HSE run on SrGa4Se7 (Pmn21) finished: theoretical band gap = 2.76 eV
r²SCAN run on SrCa2Br2F4 (I4/mmm) finished: net magnetic moment = 0.00 μB per atom
r²SCAN run on W3Mo3Ge2Si10 (Cmmm) finished: density = 8.55 g/cm³, cohesive energy = 5.60 eV/atom, states at Fermi level = 0.068 per eV per atom
r²SCAN run on Hf2V2Si3 (P21/c), (100) surface finished: work function = 4.67 eV
r2SCAN+rVV10 run on Rb2Cl (P-3m1) finished: formation energy = -1.46 eV per atom
r²SCAN run on ordered Hf0.5Ti0.5Tl (I4/mmm) finished: largest atomic moment = 0.86 μB, magnetisation = 0.00 T, size of the spin polarisation at Fermi level = 0.00 %, lead of parallel spins over the best other order = -17.3 meV per magnetic atom
r²SCAN run on Mn8CoNiPt6 (Cmmm), (110) surface finished: surface energy = 2.07 J/m²
r2SCAN+rVV10 run on CdZn2Sn3N6 (Pna21), (320) surface finished: ionization potential = 5.19 eV
r²SCAN run on Cs2TaVN4 (F-43m), (110) surface finished: ionization potential = 2.76 eV
LDA run on La2TbAu2As4 (C2/m) finished: formation energy = -1.03 eV per atom
r²SCAN run on Zn7In2As2Se7 (F222) finished: binding energy of a hydrogen-like donor = 11.9 meV, orbital radius of a hydrogen-like donor = 55.6 Å, static permittivity that screens a point charge = 10.8
r2SCAN+rVV10 run on Li8Ge2TeSe7 (P21/m) finished: formation energy = -1.03 eV per atom
r2SCAN+rVV10 run on Bi2Se2S (Pnma), (100) surface finished: surface energy = 0.26 J/m²
RPBE run on TmNb3MoS8 (P63/mmc), (0001) surface (remark: on (0001), nearest to Tm) finished: energy of CO2's fragments side by side in RPBE = 0.48 eV
r²SCAN run on B9C3N8 (P-4m2) finished: net magnetic moment = 0.00 μB per atom
r2SCAN+rVV10 run on K2(SH)(SeH) (Pm) finished: volume = 23.7 Å³ per atom